Compound; Symmetry; Case; Functional; Volume [Å³ per atom]
AlCu3Ni2; Pm; under biaxial strain of +2.4% in the (001) plane; PET-OMat-S (machine-learned potential); 12
Cs2Te3; Cmc2_1; -; PBEsol; 42
Hf2Pb3C3Sn2; R3m; -; AM05; 21
O6SW; P4/mmm; -; MACE-MPA-0 (machine-learned potential); 12